Rb2LiYCl6 (Fm-3m): theory against experiment

Lattice constant a: measured: 10.344 Å (elpasolite (cubic K2NaAlF6 type), powder X-ray diffraction) | calculated: HSE06 10.4 Å